Calculated properties

GGA-PBE predicts that Fe7Si4 in P-6m2, #187 has a net magnetization of 1.0 μB per atom.
GGA-PBE gives YVB4 in Pbam, #55 a net magnetization of 0.0 μB per atom.
PBE+U predicts that Sr2MnGa3O8 in P21, #4 has a net magnetization of 0.3 μB per atom.
AM05 gives Sr2MnCoO6 in P4/mmm, #123 (biaxially strained by -2.4% in the (100) plane) a net magnetization of 0.5 μB per atom.
GGA-PBE gives Na5MnO4 in Pmn21, #31 (AFM, alternating (001) planes) a net magnetization of 0.0 μB per atom.
r²SCAN gives CuAlCr4S8 in F-43m, #216 (biaxially strained by -1.5% in the (001) plane) a net magnetization of 0.9 μB per atom.
GGA-PBEsol predicts that a 2D sheet of Mn2VSbTe5 (ε_biax = +1% in plane) has a net magnetization of 1.3 μB per atom.
GGA-PBE gives WTiV2O8 in Pm, #6 (applied [010]–[001] shear of +1.8%) a net magnetization of 0.3 μB per atom.
PBE+D3(BJ) gives MoVS4 in P-6m2, #187 ((0001) biaxial strain, ε∥ = +3%, ε⊥ = 0) a net magnetization of 0.1 μB per atom.
GGA-PBE predicts that Be12V in I4/mmm, #139 has a net magnetization of 0.0 μB per atom.
GGA-PBE predicts that Ti2O3 in P-31c, #163 has a net magnetization of 0.1 μB per atom.
GGA-PBEsol predicts that MnFe in Pm-3m, #221 has a net magnetization of 1.5 μB per atom.